First-principles data

Within r2SCAN+U, Sr4MgFe3O12 (strontium magnesium iron oxide) [Im-3m] is found to have a mean Bader atomic volume of strontium of 15.2 Å^3, a mean Bader atomic volume of magnesium of 4.4 Å^3, a mean Bader atomic volume of iron of 6.4 Å^3 and a mean Bader atomic volume of oxygen of 12.1 Å^3.
CaP5 (calcium phosphide) [P21/m] was studied in r2SCAN meta-GGA, where its mean Bader atomic volume of calcium equals 13.9 Å^3 and its mean Bader atomic volume of phosphorus equals 22.1 Å^3.
Li3PmY2S6 [C2/m] was studied in r2SCAN meta-GGA, where its mean Bader atomic volume of lithium equals 4.0 Å^3, its mean Bader atomic volume of promethium equals 17.8 Å^3, its mean Bader atomic volume of yttrium equals 14.2 Å^3 and its mean Bader atomic volume of sulfur equals 32.1 Å^3.
Within r2SCAN meta-GGA, MgAg4Ga3 [C2/m] is found to have a mean Bader atomic volume of magnesium of 6.1 Å^3, a mean Bader atomic volume of silver of 19.7 Å^3 and a mean Bader atomic volume of gallium of 17.6 Å^3.
Within r2SCAN meta-GGA, Ca2ZrF8 (calcium zirconium fluoride) [I-42m] is found to have a mean Bader atomic volume of calcium of 11.9 Å^3, a mean Bader atomic volume of zirconium of 9.3 Å^3 and a mean Bader atomic volume of fluorine of 14.8 Å^3.
AgMn2Se4 (silver manganese selenide) [P2/m] was studied in r2SCAN meta-GGA, where its mean Bader atomic volume of silver equals 19.0 Å^3, its mean Bader atomic volume of manganese equals 10.8 Å^3 and its mean Bader atomic volume of selenium equals 28.0 Å^3.
Sr2CoHfO6 [Fm-3m] was studied in r2SCAN+U, where its mean Bader atomic volume of strontium equals 15.6 Å^3, its mean Bader atomic volume of cobalt equals 6.5 Å^3, its mean Bader atomic volume of hafnium equals 9.5 Å^3 and its mean Bader atomic volume of oxygen equals 12.2 Å^3.
Sc2RhSn6 [Cmmm] was studied in r2SCAN meta-GGA, where its mean Bader atomic volume of scandium equals 13.1 Å^3, its mean Bader atomic volume of rhodium equals 20.4 Å^3 and its mean Bader atomic volume of tin equals 26.6 Å^3.
Li2CdI4 (lithium cadmium iodide) [I-4] was studied in r2SCAN+rVV10, where its mean Bader atomic volume of lithium equals 4.1 Å^3, its mean Bader atomic volume of cadmium equals 23.0 Å^3 and its mean Bader atomic volume of iodine equals 54.4 Å^3.
Within r2SCAN meta-GGA, Sr2Rh [Pnma] is found to have a mean Bader atomic volume of strontium of 22.6 Å^3 and a mean Bader atomic volume of rhodium of 45.0 Å^3.
Ti10NiSnSb4 [I422] was studied in r2SCAN meta-GGA, where its mean Bader atomic volume of titanium equals 12.7 Å^3, its mean Bader atomic volume of nickel equals 19.2 Å^3, its mean Bader atomic volume of tin equals 25.0 Å^3 and its mean Bader atomic volume of antimony equals 28.4 Å^3.
Within r2SCAN meta-GGA, Rb2BiSbO4 [C2] is found to have a mean Bader atomic volume of rubidium of 26.0 Å^3, a mean Bader atomic volume of bismuth of 25.8 Å^3, a mean Bader atomic volume of antimony of 24.2 Å^3 and a mean Bader atomic volume of oxygen of 16.8 Å^3.